Relaxed structures from a DFT study of these cases:
- a Si vacancy with added 2 H near the interface of Si2N2O on Si(001)
- a Si vacancy near the interface of Si2N2O on Si(001)

They can include metastable forms and reference structures, such as a clean host or a free molecule. Learned potentials proposed many of the starting structures, and made any amorphous part.

A periodic cell (H10N50O25Si160, charge +2), relaxed in HSE06:
245
Lattice="11.5491 0 0 0 11.5491 0 -0.0578 0.2343 28.0609" pbc="T T T"
O 7.324 7.493 0.095
N 11.372 0.222 0.169
N 3.558 3.252 0.357
Si 6.578 11.487 0.69
Si 9.55 3.932 0.754
Si 1.435 0.273 0.888
Si 5.864 7.614 0.865
Si 1.377 7.687 0.907
Si 9.752 0.091 1.001
Si 5.135 3.669 0.962
Si 10.5 7.78 1.022
Si 2.143 3.957 1.154
Si 1.935 9.743 2.026
Si 5.87 1.787 2.136
Si 9.658 5.858 2.129
Si 5.987 9.626 2.1
Si 5.608 5.692 2.209
Si 9.592 2.053 2.26
Si 9.797 9.658 2.266
Si 1.734 2.02 2.417
Si 1.968 5.922 2.373
Si 3.931 9.726 3.384
Si 3.864 1.879 3.505
Si 7.672 5.784 3.47
Si 7.69 1.96 3.607
Si 11.526 5.73 3.613
Si 7.821 9.582 3.576
Si 0.144 9.706 3.617
Si 3.861 5.896 3.716
Si 11.424 2.002 3.751
Si 3.885 3.844 4.883
Si 7.719 3.904 4.914
Si 0.049 7.724 4.917
Si 7.734 7.667 4.935
Si 3.913 7.867 4.928
Si 7.754 11.543 4.922
Si 3.879 11.553 4.902
Si 0.024 11.582 5.017
Si 11.537 3.904 5.06
Si 1.985 3.853 6.284
Si 5.794 3.893 6.266
Si 9.6 3.891 6.341
Si 1.978 7.745 6.286
Si 9.68 7.696 6.301
Si 5.814 7.757 6.316
Si 9.642 11.549 6.341
Si 1.98 11.581 6.312
Si 5.814 11.564 6.272
Si 5.817 1.966 7.624
Si 2.004 5.782 7.625
Si 1.984 1.959 7.664
Si 9.651 1.954 7.671
Si 5.79 5.794 7.658
Si 9.678 5.784 7.7
Si 9.648 9.621 7.682
Si 1.957 9.654 7.668
Si 5.817 9.672 7.683
Si 0.052 1.956 9.012
Si 3.904 1.974 9.011
Si 7.728 1.974 9.012
Si 0.1 5.708 9.02
Si 3.874 5.757 9.042
Si 7.733 5.813 9.012
Si 0.043 9.629 9.031
Si 3.88 9.661 9.039
Si 7.735 9.66 9.048
Si 0.048 7.647 10.319
Si 7.776 3.897 10.382
Si 3.869 7.695 10.351
Si 7.705 7.717 10.381
Si 0.045 11.593 10.358
Si 3.885 11.625 10.376
Si 7.734 11.614 10.37
Si 0.145 3.802 10.483
Si 3.893 3.839 10.456
Si 5.86 3.904 11.744
Si 1.94 7.63 11.692
Si 5.768 7.701 11.72
Si 9.681 7.688 11.666
Si 1.96 11.606 11.744
Si 5.812 11.635 11.721
Si 9.678 11.607 11.7
Si 9.714 3.871 11.764
Si 2.059 3.683 11.99
Si 1.885 9.615 12.919
Si 9.675 9.636 12.949
Si 5.715 9.669 12.972
Si 9.734 1.948 13.127
Si 5.959 2.007 13.103
Si 1.981 5.754 13.14
Si 5.798 5.8 13.134
Si 9.621 5.811 13.105
Si 2.07 1.665 13.512
H 4.783 2.065 14.019
Si 7.7 9.575 14.16
Si 3.743 9.705 14.271
Si 0.021 9.787 14.318
Si 7.857 1.953 14.507
Si 7.711 5.792 14.509
Si 3.884 5.885 14.524
Si 0.031 5.972 14.462
Si -0.002 1.875 14.699
Si 7.652 11.402 15.55
Si 3.525 11.582 15.625
Si 11.219 4.039 15.665
Si 7.614 7.821 15.693
Si 3.751 7.888 15.711
Si -0.017 7.99 15.748
H 3.074 3.101 15.948
Si 7.852 3.882 15.918
Si 11.366 11.434 16.029
Si 3.826 4.343 16.297
Si 5.698 10.927 16.695
Si 9.523 8.234 16.943
Si 5.656 8.371 16.94
Si 5.894 3.7 17.245
Si 1.865 7.956 17.152
Si 9.273 11.126 17.2
Si 1.809 11.196 17.286
Si 9.748 4.407 17.434
O 9.186 1.038 17.998
N 1.911 9.55 18.034
N 1.685 6.461 18.139
N 9.05 9.591 18.079
N 5.928 2.273 18.337
H 10.121 3.302 18.342
Si 2.786 5.095 18.282
O 5.459 7.47 18.326
Si 9.738 6.615 18.52
N 2.072 0.76 18.632
N 6.226 4.775 18.621
Si 6.062 0.542 18.674
O 2.095 3.615 18.693
N 8.229 7.145 19.164
Si 5.479 6.168 19.301
Si 8.744 1.526 19.472
Si 8.266 8.855 19.504
N 4.823 11.101 19.49
Si 1.936 2.256 19.586
Si 6.485 3.368 19.556
N 3.86 5.633 19.585
N 10.954 7.106 19.701
Si 1.591 9.503 19.73
Si 3.303 0.207 19.768
N 7.4 0.523 19.846
Si 1.044 6.676 19.756
N 8.109 3.075 19.961
H 7.922 6.677 20.01
O 6.799 9.397 19.961
O 0.013 9.731 20.039
O 10.032 1.258 20.424
N 1.997 7.992 20.412
N 3.373 1.744 20.455
N 1.363 5.36 20.73
Si 5.463 10.002 20.703
N 2.497 10.587 20.7
O 6.116 6.487 20.802
Si 10.795 8.481 20.759
N 0.777 2.582 20.91
O 5.611 3.313 20.926
N 9.181 8.857 20.967
Si 3.062 5.497 21.082
N 4.672 8.63 21.434
Si 4.195 2.765 21.479
Si 7.408 0.38 21.562
Si 10.8 2.144 21.551
Si 8.359 3.314 21.668
O 9.97 3.551 21.747
Si 1.331 3.988 21.759
N 3.078 3.952 21.761
Si 3.028 8.152 21.814
N 5.897 11.213 21.911
H 7.643 4.49 22.143
Si 5.834 7.471 22.102
O 11.46 8.25 22.219
N 3.124 6.561 22.409
Si 2.326 10.736 22.374
N 8.581 11.019 22.369
N 7.933 1.817 22.474
Si 8.611 9.329 22.503
N 7.107 8.487 22.745
O 0.996 11.481 22.827
N 2.494 9.203 23.041
O 3.498 11.607 23.027
N 4.853 2.126 23.071
Si 5.048 0.297 23.196
N 10.671 1.481 23.173
H 5.768 2.569 23.207
Si 9.059 0.775 23.395
N 0.766 4.33 23.359
N 5.376 6.392 23.46
H 6.784 8.679 23.693
Si 11.036 8.109 23.776
Si 0.723 1.153 23.864
N 2.069 2.243 23.92
Si 3.764 5.992 23.933
O 7.922 6.087 23.871
N 9.675 9.175 23.924
N 10.478 6.534 23.962
Si 3.686 2.626 24.332
Si 11.248 5.11 24.341
N 3.446 4.345 24.425
Si 6.51 6.015 24.63
Si 1.791 3.854 24.737
Si 2.114 9.335 24.705
H 6.58 11.136 24.695
N 5.649 11.549 24.723
Si 9.167 5.97 24.85
N 0.798 8.183 24.896
H 1.615 10.659 24.92
N 8.502 11.634 24.934
N 9.843 4.383 25.02
O 6.548 4.534 25.284
N 3.197 6.849 25.321
Si 9.194 10.09 25.301
O 0.539 0.753 25.42
N 0.825 5.359 25.711
O 6.42 7.2 25.744
Si 1.516 6.925 25.825
O 3.322 9.34 25.838
N 4.123 2.009 25.888
Si 5.492 1.026 26.084
O 8.071 9.249 26.132
N 6.902 2.03 26.2
O 8.88 6.725 26.252
O 10.411 10.538 26.276
Si 8.294 1.047 26.43
N 9.826 1.788 26.359
N 1.674 3.176 26.362
Si 9.779 3.484 26.465
Si 10.997 0.511 26.556
Si 7.675 7.76 26.608
Si 6.913 3.693 26.65
Si 3.512 7.94 26.651
Si 2.97 2.368 27.15
Si 0.858 4.364 27.277
N 8.41 3.937 27.404
N 1.967 7.532 27.379
O 5.508 11.692 27.445
O 5.809 4.266 27.631
N 10.821 4.061 27.685
O 4.671 7.978 27.739
H 10.032 8.136 27.67
O 2.46 0.941 27.774
N 8.181 0.309 28.029

A periodic cell (H10N50O25Si160, charge +1, net moment 1 μB), relaxed in HSE06:
245
Lattice="11.5491 0 0 0 11.5491 0 -0.0578 0.2343 28.0609" pbc="T T T"
O 7.323 7.491 0.1
N 11.366 0.225 0.172
N 3.552 3.26 0.352
Si 6.569 11.492 0.693
Si 9.543 3.935 0.752
Si 1.427 0.279 0.892
Si 5.859 7.619 0.863
Si 1.369 7.694 0.901
Si 9.745 0.098 1.003
Si 5.128 3.676 0.956
Si 10.491 7.791 1.012
Si 2.136 3.965 1.149
Si 1.922 9.751 2.021
Si 5.86 1.797 2.131
Si 9.645 5.869 2.116
Si 5.971 9.636 2.091
Si 5.594 5.699 2.202
Si 9.581 2.063 2.258
Si 9.785 9.667 2.259
Si 1.722 2.033 2.413
Si 1.954 5.931 2.368
Si 3.917 9.742 3.374
Si 3.851 1.898 3.498
Si 7.657 5.8 3.454
Si 7.676 1.98 3.601
Si 11.509 5.747 3.604
Si 7.803 9.604 3.56
Si 0.128 9.721 3.61
Si 11.411 2.021 3.748
Si 3.847 5.913 3.707
Si 3.868 3.864 4.876
Si 7.702 3.927 4.903
Si 0.026 7.742 4.907
Si 7.706 7.691 4.906
Si 3.894 7.887 4.914
Si 3.861 11.572 4.89
Si 7.733 11.563 4.907
Si 0.004 0.049 5.01
Si 11.517 3.925 5.054
Si 1.962 0.053 6.3
Si 1.967 3.88 6.275
Si 5.777 3.921 6.256
Si 9.578 3.921 6.332
Si 9.64 7.727 6.269
Si 1.958 7.772 6.269
Si 5.797 7.784 6.296
Si 5.794 11.59 6.257
Si 9.616 11.572 6.327
Si 1.961 1.982 7.648
Si 5.799 1.992 7.61
Si 1.98 5.816 7.607
Si 5.771 5.829 7.64
Si 9.62 1.979 7.653
Si 9.63 5.832 7.671
Si 9.612 9.641 7.659
Si 1.934 9.677 7.655
Si 5.795 9.699 7.662
Si 0.019 1.99 8.983
Si 3.884 2.008 8.991
Si 7.703 1.996 9.006
Si 0.05 5.788 8.967
Si 3.856 5.805 9.017
Si 7.702 5.834 9.011
Si 0.006 9.657 8.999
Si 3.863 9.69 9.021
Si 7.703 9.683 9.033
Si 0.035 7.699 10.317
Si 3.855 7.735 10.346
Si 0.004 11.615 10.317
Si 3.871 0.107 10.352
Si 0.048 3.891 10.383
Si 3.859 3.89 10.414
Si 7.731 3.912 10.388
Si 7.686 7.746 10.37
Si 7.714 11.631 10.363
Si 1.923 0.123 11.678
Si 5.792 0.097 11.714
Si 5.805 3.908 11.748
Si 1.936 7.73 11.701
Si 5.755 7.708 11.719
Si 9.659 7.706 11.652
Si 9.657 11.632 11.694
Si 1.94 3.87 11.823
Si 9.677 3.892 11.756
Si 1.905 9.726 12.941
Si 9.685 9.652 12.937
Si 5.728 9.677 12.97
Si 5.899 2.004 13.118
Si 9.716 1.962 13.133
Si 1.94 5.846 13.131
Si 5.784 5.803 13.139
Si 9.632 5.837 13.089
Si 1.834 1.927 13.187
H 4.692 2.017 14.001
Si 7.717 9.559 14.159
Si 3.781 9.734 14.294
Si 0.031 9.811 14.321
Si 7.821 1.956 14.507
Si 7.723 5.758 14.487
Si 3.862 5.867 14.518
Si -0.004 5.952 14.459
Si -0.018 1.98 14.68
Si 7.713 11.384 15.546
Si 7.659 7.776 15.674
Si 3.78 7.88 15.714
Si 0.011 7.985 15.717
Si 11.503 4.075 15.823
H 3.095 3.043 15.935
Si 7.87 3.871 15.941
Si 3.784 11.392 15.912
Si 11.455 11.49 15.992
Si 3.818 4.298 16.288
Si 5.882 10.761 16.823
Si 9.564 8.232 16.929
Si 5.724 8.283 16.944
Si 5.904 3.668 17.229
Si 1.875 7.938 17.15
Si 9.354 11.132 17.185
Si 1.864 11.167 17.311
Si 9.789 4.397 17.383
O 9.207 1.024 18.01
N 1.698 6.447 18.146
N 1.894 9.519 18.055
N 9.087 9.596 18.067
N 5.95 2.224 18.334
Si 2.783 5.065 18.269
O 5.479 7.408 18.332
H 10.078 3.355 18.394
Si 9.753 6.595 18.49
N 6.228 4.731 18.628
Si 6.108 0.503 18.703
N 2.079 0.736 18.663
O 2.111 3.592 18.728
N 8.247 7.151 19.136
Si 5.482 6.115 19.308
Si 8.766 1.509 19.482
Si 8.289 8.854 19.486
N 4.839 11.09 19.511
Si 1.942 2.232 19.604
Si 6.494 3.325 19.552
N 3.86 5.603 19.587
N 10.962 7.098 19.696
Si 1.595 9.482 19.744
Si 3.318 0.189 19.787
Si 1.049 6.659 19.755
N 7.431 0.502 19.878
N 8.114 3.048 19.98
H 7.923 6.675 19.97
O 6.815 9.379 19.966
O 0.023 9.728 20.074
O 10.047 1.24 20.445
N 2.002 7.972 20.425
N 3.374 1.72 20.486
N 1.363 5.348 20.742
Si 5.481 9.982 20.709
N 2.516 10.56 20.713
O 6.124 6.454 20.808
Si 10.801 8.462 20.758
N 0.783 2.566 20.931
O 5.62 3.281 20.928
N 9.189 8.847 20.965
Si 3.064 5.481 21.081
N 4.684 8.611 21.44
Si 4.202 2.753 21.485
Si 7.422 0.366 21.583
Si 10.806 2.134 21.566
Si 8.36 3.296 21.68
O 9.972 3.536 21.768
N 3.085 3.941 21.773
Si 1.337 3.978 21.764
Si 3.036 8.136 21.816
N 5.911 11.192 21.928
Si 5.844 7.449 22.096
H 7.642 4.468 22.158
O 11.46 8.225 22.225
N 3.13 6.545 22.412
Si 2.336 10.72 22.381
N 8.593 11.003 22.387
N 7.939 1.802 22.5
Si 8.62 9.313 22.499
N 7.117 8.467 22.743
O 1.006 11.467 22.834
N 2.501 9.186 23.048
O 3.505 11.588 23.045
N 4.859 2.113 23.081
Si 5.055 0.283 23.202
N 10.679 1.467 23.19
H 5.776 2.553 23.215
Si 9.068 0.762 23.409
N 0.77 4.317 23.368
N 5.38 6.38 23.465
H 6.786 8.67 23.685
Si 11.038 8.095 23.778
Si 0.73 1.138 23.871
N 2.075 2.23 23.93
Si 3.767 5.981 23.933
O 7.927 6.078 23.88
N 9.679 9.159 23.931
N 10.48 6.522 23.972
Si 3.691 2.616 24.335
Si 11.251 5.098 24.346
N 3.449 4.335 24.435
Si 6.512 6.003 24.632
Si 1.794 3.84 24.739
Si 2.114 9.323 24.705
H 6.586 11.133 24.706
N 5.651 11.538 24.733
Si 9.17 5.958 24.858
N 0.798 8.173 24.9
H 1.611 10.645 24.922
N 8.503 11.619 24.946
N 9.845 4.371 25.024
O 6.549 4.519 25.279
N 3.198 6.84 25.324
Si 9.196 10.076 25.305
O 0.544 0.74 25.428
N 0.823 5.354 25.718
Si 1.517 6.917 25.827
O 6.422 7.182 25.753
O 3.323 9.335 25.839
N 4.122 2.005 25.895
Si 5.489 1.02 26.087
O 8.071 9.235 26.136
N 6.9 2.022 26.201
O 8.881 6.711 26.261
O 10.412 10.527 26.282
Si 8.291 1.038 26.433
N 9.823 1.778 26.359
N 1.666 3.168 26.365
Si 9.777 3.473 26.468
Si 10.995 0.502 26.558
Si 6.911 3.685 26.649
Si 7.676 7.747 26.614
Si 3.511 7.934 26.649
Si 2.967 2.367 27.153
Si 0.853 4.361 27.276
N 8.406 3.93 27.403
N 1.967 7.529 27.379
O 5.499 11.69 27.45
O 5.807 4.266 27.625
N 10.817 4.055 27.687
O 4.673 7.978 27.732
H 10.025 8.151 27.661
O 2.459 0.942 27.782
N 8.173 0.309 28.033

A periodic cell (H10N50O25Si160), relaxed in HSE06:
245
Lattice="11.5491 0 0 0 11.5491 0 -0.0578 0.2343 28.0609" pbc="T T T"
O 7.323 7.492 0.098
N 11.369 0.222 0.169
N 3.555 3.259 0.35
Si 6.571 11.492 0.693
Si 9.548 3.933 0.755
Si 1.43 0.278 0.892
Si 5.86 7.618 0.864
Si 1.372 7.691 0.902
Si 9.748 0.096 1.002
Si 5.13 3.673 0.96
Si 10.494 7.788 1.017
Si 2.139 3.963 1.149
Si 1.925 9.75 2.024
Si 5.862 1.795 2.137
Si 9.649 5.866 2.122
Si 5.973 9.635 2.093
Si 5.596 5.698 2.206
Si 9.584 2.06 2.262
Si 9.788 9.666 2.263
Si 1.724 2.031 2.415
Si 1.957 5.928 2.371
Si 3.92 9.741 3.38
Si 3.852 1.897 3.505
Si 7.66 5.798 3.462
Si 7.68 1.978 3.607
Si 11.513 5.745 3.611
Si 7.806 9.602 3.566
Si 0.132 9.721 3.614
Si 3.849 5.911 3.712
Si 11.415 2.02 3.753
Si 3.87 3.863 4.885
Si 7.706 3.925 4.913
Si 0.031 7.743 4.914
Si 7.711 7.69 4.917
Si 3.897 7.885 4.922
Si 3.863 11.571 4.899
Si 7.737 11.561 4.916
Si 0.009 0.048 5.017
Si 11.52 3.923 5.063
Si 1.965 0.052 6.311
Si 1.97 3.878 6.287
Si 5.78 3.919 6.266
Si 9.581 3.919 6.344
Si 9.648 7.728 6.281
Si 1.962 7.771 6.28
Si 5.799 7.782 6.307
Si 5.797 11.588 6.267
Si 9.621 11.571 6.337
Si 5.801 1.99 7.622
Si 1.983 5.815 7.621
Si 1.965 1.98 7.663
Si 9.627 1.976 7.667
Si 5.772 5.826 7.653
Si 9.641 5.832 7.684
Si 9.62 9.642 7.674
Si 1.938 9.676 7.668
Si 5.796 9.697 7.675
Si 0.024 1.986 9.003
Si 3.888 2.004 9.009
Si 7.706 1.994 9.017
Si 0.058 5.778 8.991
Si 3.858 5.798 9.034
Si 7.708 5.841 9.018
Si 0.013 9.66 9.02
Si 3.865 9.691 9.038
Si 7.706 9.685 9.045
Si 0.04 7.696 10.331
Si 0.022 11.615 10.346
Si 3.865 0.105 10.376
Si 0.075 3.879 10.415
Si 3.857 3.884 10.437
Si 7.747 3.918 10.388
Si 3.855 7.731 10.359
Si 7.683 7.75 10.386
Si 7.712 11.631 10.379
Si 1.93 0.134 11.726
Si 5.789 0.099 11.734
Si 5.824 3.916 11.741
Si 1.938 7.721 11.719
Si 5.751 7.725 11.739
Si 9.659 7.708 11.664
Si 9.659 11.632 11.704
Si 9.686 3.887 11.766
Si 1.956 3.807 11.879
Si 1.925 9.716 12.959
Si 5.694 9.688 13.008
Si 9.68 9.654 12.95
Si 5.919 2.023 13.116
Si 9.731 1.959 13.146
Si 1.946 5.822 13.131
Si 5.789 5.806 13.141
Si 9.637 5.835 13.098
Si 1.983 1.881 13.325
H 4.712 2.069 13.99
Si 7.705 9.571 14.165
Si 0.035 9.811 14.321
Si 3.76 9.783 14.373
Si 7.833 1.948 14.509
Si 7.725 5.767 14.494
Si 0.004 5.944 14.465
Si 3.865 5.869 14.518
Si 0.009 1.955 14.668
Si 7.669 11.386 15.568
Si 7.641 7.788 15.682
Si 3.779 7.878 15.704
Si 0.013 7.983 15.717
Si 11.504 4.053 15.813
Si 3.71 11.659 15.77
H 3.1 3.043 15.938
Si 7.871 3.871 15.936
Si 11.457 11.48 16.003
Si 3.821 4.3 16.279
Si 5.753 10.807 16.757
Si 9.56 8.233 16.922
Si 5.702 8.313 16.946
Si 1.885 7.935 17.143
Si 5.903 3.671 17.221
Si 9.343 11.13 17.173
Si 1.918 11.159 17.259
Si 9.792 4.394 17.372
O 9.213 1.027 18.005
N 1.914 9.51 18.047
N 1.7 6.439 18.143
N 9.088 9.593 18.069
N 5.949 2.231 18.332
Si 2.789 5.062 18.259
O 5.477 7.426 18.342
H 10.071 3.36 18.395
Si 9.752 6.593 18.48
N 6.229 4.737 18.624
Si 6.097 0.498 18.667
N 2.086 0.727 18.652
O 2.116 3.591 18.732
N 8.25 7.145 19.138
Si 5.483 6.123 19.3
Si 8.76 1.507 19.47
Si 6.491 3.329 19.544
Si 8.29 8.85 19.477
N 4.842 11.086 19.509
Si 1.946 2.218 19.586
N 3.861 5.603 19.586
Si 1.05 6.655 19.745
N 10.964 7.095 19.69
Si 1.6 9.48 19.727
Si 3.319 0.182 19.772
N 7.424 0.499 19.861
N 8.11 3.046 19.977
H 7.932 6.67 19.975
O 6.82 9.374 19.976
O 0.03 9.727 20.071
O 10.036 1.238 20.444
N 2 7.969 20.422
N 3.37 1.711 20.487
N 1.361 5.348 20.744
Si 10.806 8.46 20.747
Si 5.48 9.981 20.7
N 2.521 10.553 20.708
O 6.123 6.451 20.808
N 0.783 2.56 20.924
O 5.619 3.282 20.925
N 9.194 8.844 20.96
Si 3.063 5.479 21.075
N 4.685 8.611 21.441
Si 4.199 2.75 21.473
Si 7.419 0.363 21.565
Si 10.806 2.131 21.556
Si 8.359 3.291 21.672
O 9.971 3.533 21.768
N 3.085 3.938 21.773
Si 1.337 3.973 21.753
Si 3.035 8.135 21.808
N 5.913 11.187 21.925
Si 5.845 7.45 22.09
H 7.643 4.463 22.158
O 11.46 8.222 22.22
N 3.131 6.544 22.41
Si 2.34 10.716 22.371
N 8.59 11 22.381
N 7.936 1.798 22.493
Si 8.621 9.31 22.489
N 7.122 8.46 22.743
O 1.01 11.462 22.833
N 2.501 9.183 23.044
N 4.859 2.11 23.074
O 3.506 11.58 23.052
Si 5.057 0.281 23.195
N 10.679 1.462 23.184
H 5.777 2.549 23.204
Si 9.065 0.759 23.398
N 0.771 4.312 23.365
N 5.382 6.379 23.465
H 6.791 8.666 23.684
Si 11.039 8.093 23.771
Si 0.73 1.134 23.863
N 2.076 2.225 23.93
Si 3.768 5.979 23.927
O 7.929 6.074 23.882
N 9.68 9.158 23.927
N 10.482 6.519 23.971
Si 3.694 2.614 24.327
Si 11.253 5.094 24.342
N 3.45 4.332 24.434
Si 6.512 6.002 24.63
Si 1.796 3.834 24.733
Si 2.115 9.32 24.699
H 6.594 11.143 24.698
N 5.656 11.541 24.729
Si 9.174 5.957 24.858
N 0.799 8.17 24.897
H 1.609 10.639 24.925
N 8.505 11.619 24.942
N 9.848 4.37 25.026
O 6.549 4.52 25.284
N 3.2 6.835 25.323
Si 9.198 10.075 25.298
O 0.543 0.739 25.424
N 0.822 5.354 25.717
Si 1.518 6.915 25.823
O 6.425 7.182 25.753
O 3.324 9.331 25.835
N 4.124 2.005 25.892
Si 5.492 1.02 26.082
O 8.075 9.234 26.134
N 6.904 2.022 26.201
O 8.885 6.711 26.261
O 10.412 10.525 26.28
Si 8.293 1.035 26.429
N 9.825 1.777 26.361
N 1.668 3.167 26.363
Si 9.78 3.472 26.469
Si 10.997 0.5 26.555
Si 7.679 7.748 26.612
Si 3.512 7.931 26.646
Si 6.914 3.684 26.651
Si 2.97 2.367 27.149
Si 0.856 4.36 27.273
N 8.41 3.929 27.404
N 1.968 7.527 27.378
O 5.502 11.692 27.448
O 5.812 4.263 27.631
N 10.82 4.053 27.688
O 4.673 7.976 27.732
H 10.027 8.148 27.666
O 2.461 0.942 27.781
N 8.175 0.308 28.031

A periodic cell (H10N50O25Si160, charge -1, net moment 1 μB), relaxed in HSE06:
245
Lattice="11.5491 0 0 0 11.5491 0 -0.0578 0.2343 28.0609" pbc="T T T"
O 7.342 7.481 0.097
N 11.329 0.229 0.166
N 3.508 3.325 0.366
Si 9.507 3.909 0.731
Si 6.544 11.499 0.677
Si 1.383 0.33 0.891
Si 5.102 3.692 0.94
Si 5.882 7.632 0.862
Si 1.364 7.76 0.912
Si 9.706 0.102 0.981
Si 10.479 7.803 1.007
Si 2.085 4.015 1.144
Si 1.898 9.805 2.035
Si 5.823 1.809 2.122
Si 9.628 5.865 2.089
Si 5.962 9.65 2.09
Si 5.585 5.711 2.189
Si 9.76 9.679 2.249
Si 9.536 2.06 2.254
Si 1.679 2.079 2.412
Si 1.928 5.975 2.365
Si 7.646 5.811 3.444
Si 3.9 9.76 3.372
Si 3.813 1.914 3.489
Si 7.636 1.99 3.597
Si 11.481 5.769 3.596
Si 7.787 9.62 3.561
Si 0.097 9.749 3.609
Si 11.368 2.04 3.745
Si 3.83 5.929 3.694
Si 3.834 0.041 4.886
Si 3.841 3.88 4.868
Si 7.68 3.939 4.898
Si 7.687 7.703 4.898
Si -0.007 7.764 4.901
Si 3.872 7.9 4.91
Si 7.706 11.578 4.907
Si 11.52 0.072 5.01
Si 11.486 3.945 5.049
Si 5.752 3.936 6.248
Si 1.932 0.068 6.294
Si 5.766 0.059 6.253
Si 1.937 3.892 6.27
Si 9.551 3.937 6.335
Si 9.612 7.749 6.271
Si 1.927 7.786 6.26
Si 5.779 7.803 6.288
Si 9.586 11.592 6.329
Si 1.933 1.994 7.648
Si 5.771 2.008 7.605
Si 1.947 5.831 7.602
Si 5.748 5.846 7.628
Si 1.904 9.692 7.648
Si 9.591 1.994 7.659
Si 9.598 5.852 7.67
Si 5.776 9.718 7.655
Si 9.584 9.663 7.664
Si -0.011 1.998 8.99
Si 3.858 2.02 8.988
Si 7.67 2.005 9.009
Si 0.015 5.804 8.968
Si 3.833 5.821 8.998
Si 7.67 5.838 9.012
Si -0.019 9.685 9.005
Si 3.839 9.709 9.003
Si 7.677 9.715 9.041
Si 3.855 0.11 10.345
Si 0.013 7.721 10.314
Si 3.834 7.754 10.322
Si -0.007 11.632 10.348
Si 7.675 0.108 10.393
Si 0.009 3.905 10.382
Si 3.835 3.915 10.395
Si 7.678 3.911 10.395
Si 7.654 7.762 10.353
Si 9.624 7.724 11.635
Si 9.629 0.113 11.72
Si 1.927 0.188 11.692
Si 5.748 0.154 11.75
Si 5.727 7.722 11.705
Si 1.926 7.764 11.689
Si 5.755 3.847 11.763
Si 1.91 3.876 11.789
Si 9.629 3.878 11.752
Si 9.635 9.659 12.94
Si 1.918 9.764 12.932
Si 9.586 5.845 13.049
Si 5.709 9.691 12.962
Si 5.746 5.79 13.089
Si 1.923 5.859 13.09
Si 2.082 1.996 13.217
Si 5.554 2.007 13.22
Si 9.681 1.978 13.195
Si 7.673 9.538 14.196
Si 3.787 9.692 14.32
Si 0.017 9.835 14.268
Si 7.655 1.931 14.444
Si 7.676 5.759 14.445
Si 11.505 5.985 14.384
Si 3.846 5.819 14.492
Si 0.084 2.044 14.636
H 3.943 1.114 15.506
H 3.313 2.913 15.585
Si 7.65 11.375 15.573
Si 7.611 7.729 15.708
Si 3.773 7.811 15.712
Si -0.016 8.003 15.651
Si 0.035 4.181 15.844
Si 7.804 3.859 15.864
Si 11.463 11.513 15.922
Si 3.833 11.277 16.02
Si 3.773 4.185 16.208
Si 9.559 8.23 16.897
Si 5.903 10.613 16.934
Si 5.673 8.136 17.046
Si 1.837 7.878 17.096
Si 9.37 11.129 17.138
Si 5.897 3.661 17.226
Si 9.729 4.42 17.277
Si 1.821 11.081 17.28
Si 1.786 4.709 17.378
O 9.289 0.997 18.009
N 1.865 9.433 18.012
N 9.102 9.6 18.037
N 1.645 6.35 18.069
N 6.082 2.177 18.261
H 10.034 3.365 18.265
O 5.33 7.228 18.415
O 1.492 3.52 18.506
Si 9.765 6.591 18.451
N 1.931 0.66 18.616
N 6.316 4.671 18.635
Si 6.161 0.478 18.725
N 8.257 7.17 19.08
Si 1.728 2.213 19.419
Si 5.509 5.957 19.421
Si 8.85 1.447 19.487
Si 6.639 3.239 19.506
Si 8.297 8.864 19.461
N 4.855 11.217 19.612
Si 3.312 0.345 19.713
Si 1.09 6.577 19.712
N 10.994 7.048 19.669
Si 1.64 9.457 19.71
N 7.497 0.475 19.885
H 7.903 6.693 19.901
O 6.813 9.391 19.937
N 3.366 2.052 19.973
N 8.241 3.003 19.969
N 4.11 5.129 20.002
O 0.07 9.665 20.069
N 2.091 7.917 20.37
O 10.12 1.167 20.453
N 2.525 10.629 20.62
Si 4.115 3.414 20.662
Si 10.826 8.406 20.731
O 5.705 3.109 20.846
N 1.337 5.32 20.796
O 6.263 6.473 20.83
Si 5.512 10.018 20.75
N 0.804 2.493 20.942
N 9.211 8.805 20.94
Si 2.997 5.476 21.241
N 4.725 8.596 21.439
Si 7.491 0.339 21.596
Si 10.843 2.069 21.592
Si 8.43 3.257 21.677
O 10.038 3.492 21.789
Si 1.339 3.903 21.79
Si 3.075 8.136 21.815
N 3.055 3.882 21.879
N 6.024 11.139 21.997
H 7.689 4.429 22.12
Si 5.902 7.451 22.102
O 11.497 8.185 22.198
Si 2.422 10.778 22.292
N 8.705 10.98 22.352
N 8.037 1.769 22.494
N 3.067 6.584 22.516
Si 8.672 9.296 22.482
N 7.161 8.472 22.749
O 3.611 11.719 22.754
O 1.079 11.433 22.851
N 2.582 9.257 22.999
Si 5.134 0.324 23.23
N 10.75 1.423 23.214
Si 9.136 0.72 23.41
N 5.165 2.034 23.396
H 6.038 2.54 23.402
N 0.799 4.261 23.441
N 5.382 6.389 23.47
H 6.779 8.802 23.633
Si 11.082 8.073 23.756
Si 0.809 1.095 23.891
O 7.946 6.051 23.87
N 9.72 9.127 23.92
N 2.193 2.137 23.965
Si 3.775 5.977 23.989
N 10.524 6.498 23.961
Si 3.865 2.61 24.303
N 3.491 4.321 24.445
Si 11.312 5.099 24.431
Si 6.526 5.98 24.618
Si 1.885 3.691 24.679
Si 2.177 9.354 24.651
Si 9.201 5.938 24.837
N 5.413 11.361 24.828
N 0.865 8.209 24.852
N 8.525 11.579 24.912
N 9.871 4.355 25.03
H 1.742 10.684 24.954
H 5.197 10.425 25.14
O 6.55 4.493 25.258
Si 9.203 10.045 25.282
N 3.203 6.798 25.402
O 0.561 0.72 25.451
O 3.434 9.305 25.749
O 6.437 7.14 25.763
N 0.687 5.516 25.869
Si 1.509 6.979 25.872
N 4.125 2.082 25.97
Si 5.422 0.989 26.07
N 6.867 1.967 26.146
O 8.086 9.2 26.12
O 8.902 6.685 26.248
N 9.794 1.744 26.331
N 1.637 3.237 26.343
O 10.413 10.497 26.279
Si 8.259 0.989 26.376
Si 10.975 0.482 26.543
Si 9.764 3.436 26.458
Si 6.883 3.629 26.615
Si 7.697 7.716 26.605
Si 3.538 7.948 26.652
Si 2.943 2.432 27.151
Si 0.804 4.414 27.263
N 8.378 3.883 27.38
N 1.98 7.662 27.392
O 5.452 11.681 27.464
O 5.795 4.224 27.606
N 10.794 3.987 27.702
O 4.703 8.017 27.731
H 10.02 8.168 27.655
O 2.407 1.013 27.79
N 8.143 0.298 28.007
